Calculated properties

aqueous-phase scission of the silicon–oxygen bond in Si(OH)₃-OSiH₃ (a molecular model for SiO₂) by H₃PO₄, 1 further explicit water, etchant at 1 mol/L, associative path | ωB97M-V/C-PCM//B3LYP-D4 (remark: this method missed its lab check) | Gibbs energy of the product complex relative to the separated reactants (25 °C): 34.5 kJ/mol
rutile TiO₂, complex of a fluorine dopant on an oxygen site and a fluorine dopant on an oxygen site, charge +1, spin 1/2, about C1 symmetry, nucleus: Ti with 6 O at 1.86 to 2.03 Å, 2.87 Å from the atom with the most spin | PBEsol on HSE06 geometries (remark: not checked against measurements; this charge is never the stable one) | quadrupole coupling eQVzz/h of ⁴⁷Ti: 23.9 MHz
HfO₂ in the centrosymmetric orthorhombic Pbcn structure with aluminum and yttrium substituting for 3.12% and 3.12% of the cations, respectively, and charge-balancing vacancies at 1.56% of the oxygen positions, stress-free, one quasi-random Hf30AlYO63 cell | HSE06 on r2SCAN+rVV10 geometries (remark: not checked against measurements) | computed band gap (counting any defect levels): 5.76 eV
a 2-atom Co cluster on α-cristobalite SiO2(101) with 2.4 OSiMe3 and 2.4 OH per nm², lowest form found, unreacted with the surface | rev-vdW-DF2 (remark: the same calculation in r2SCAN+rVV10 missed its lab check; an atom lies within the surface; rests on an intact structure that is metastable against reacting with the surface) | energy per atom relative to the bulk metal: 3.33 eV | binding energy per atom against free atoms (positive if bound): 1.84 eV
a bilayer of GaSe-type GaInS2 (S-In-Ga-S from the bottom) on GaSe in AbbA CbbC stacking, sites lettered from the bottom, anions in capitals, strained to a common lattice | rev-vdW-DF2 (remark: not checked against measurements; sensitive to the choice of valence shells) | energy relative to AbbA BaaB stacking: -1.06 meV per unit cell | interlayer spacing between the facing atomic planes: 3.074 Å
TaC [Fm-3m], Ga on C's site | r²SCAN | Bader charge of Ga: -1.00 e | magnetic moment of Ga: 0 μB | relaxation volume: 11.7 Å³ | shortest Ga-Ta distance: 2.42 Å
Σ13 (431)[-111] symmetric tilt grain boundary in bcc Mo, pulled along its normal at 0 K with the lateral lattice held, 40-site bicrystal 2.7 Å across at its narrowest with boundaries 13 Å apart | RPBE (remark: not checked against measurements) | change in the ideal tensile strength from the perfect crystal's (that being pulled the same way in its smallest cell): -33.8 %
Ge(100)(2×1) with two H atoms per dimer (one on each Ge), etch step Br2(g) → Br (held as an anion, near the surface but with no covalent bond to it) + Br (on a further Ge and a further Ge), with the surface's Ge-Ge parted (the first reaction of Br2 near the Ge-Ge back bond of (*Ge)2GeBr2; once the site has reacted with 1 HBr), 1.28 nm² cell | transition-state theory on HSE06-D3(BJ)//r2SCAN+rVV10 (remark: r2SCAN+rVV10 missed its lab check on barriers; another bond may react more easily) | log10 of the rate of crossing the barrier in s⁻¹ (from the gas at 1 Torr, per free site, 25 °C): 0.9 | log10 of the rate of crossing the barrier in s⁻¹ (from the gas at 1 Torr, per free site, 250 °C): 1.3 | log10 of the rate of crossing the barrier in s⁻¹ (from the gas at 1 Torr, per free site, 600 °C): 1.7 | log10 of the rate constant of crossing the barrier in s⁻¹ (from the adsorbed state, 25 °C): 3.0 | log10 of the rate constant of crossing the barrier in s⁻¹ (from the adsorbed state, 250 °C): 6.9 | log10 of the rate constant of crossing the barrier in s⁻¹ (from the adsorbed state, 600 °C): 9.0
SiH3 adsorbed on Ru(0001) precovered with 11.8 F per nm², 1.02 nm² cell | RPBE//rev-vdW-DF2 (remark: the same calculation in rev-vdW-DF2 missed its lab check on clean surfaces; an adsorbed state may be short-lived) | formation energy (against SiH4(g) and H2(g)): -0.18 eV | change in adsorption energy from the clean surface (positive if weaker): 1.78 eV
monoclinic HfO₂ with a fluorinated (001) face carrying bridging fluorine at an areal density of 7.6 nm⁻², F atom (bonded to N; one of 3 alike) of intact adsorbed NF3, coverage 0.95 per nm² | HSE06 ΔSCF on r2SCAN+rVV10 geometries (remark: not checked against measurements; one of several forms of this termination; the surface is metastable, as it has a lower form; at best metastable, as a reacted form is lower; less sure, as electrons probably drifted into a level that the hole pulls down) | core-level F 1s binding-energy shift (relative to F bonded to N in gaseous NF3): -0.41 eV
magnesium adatom on aluminum (111) | GGA-PBEsol (remark: the same calculation in r2SCAN+rVV10 missed its lab check on metal adatoms) | adsorption energy from the free atom (negative if bound): -1.203 eV
slab of AlN(101̄0) with one OH adsorbed at each top-layer Al site and one H at each top-layer N site, etch step *NH + HBr(g) → Br (held as an anion, near the surface but with no covalent bond to it) + *NH-H (HBr splitting its H-Br bond), 0.93 nm² cell | HSE06-D3(BJ)//r2SCAN+rVV10 (remark: the surface is metastable, as it has a lower form) | computed gap of the thin slab with its surface states (before the step): 5.85 eV | highest occupied level of the slab (before the step, relative to vacuum): -7.55 eV | lowest unoccupied level of the slab (before the step, relative to vacuum): -1.69 eV
Ba-substituted Pbca Hf₀.₅Zr₀.₅O₂ (antipolar orthorhombic), Ba/(all cations) = 3.12%, compensating O vacancy site fraction = 1.56%, clamped to the polar phase's (111) plane at +1% biaxial strain, in its own lowest orientation, one quasi-random Zr16Hf15BaO63 cell | GGA-PBEsol (remark: not checked against measurements) | energy relative to the polar Pca21 film: -8.5 meV per formula unit
insertion channel of the gas-phase SiCl₂ + B(CH₃)₃ reaction leading to CH₃B(CH₃)SiCl₂CH₃ | PW6B95-D3(BJ) on a saddle from the learned potential OrbMol-v2 (remark: not checked against measurements; DFT didn't confirm this saddle) | transition-state electronic energy relative to the separated reactants (singlet path): -22.4 kJ/mol
monoclinic ZrO₂ [P2₁/c], nitrogen dopant on an oxygen site, on the O site with 4 Zr neighbours at a mean 2.21 Å, net spin 1 μB at charge 0 and 0 μB at charge -1, in a metastable form at charge 0 | DD-r2SCAN (remark: one charge is never the lowest (negative U); the host also self-traps holes; such values missed their lab check) | emission width at 0 K (hole capture at charge -1): 0.53 eV
substitutional Ca on the W site in freestanding 2H-WS₂ monolayer | HSE (remark: depends on the cell's size; a charge is only barely stable; such values missed their lab check) | transition level above valence band (+1/0): 0.04 eV | transition level below conduction band (+1/0): 2.32 eV | transition level relative to the vacuum level (+1/0): -6.07 eV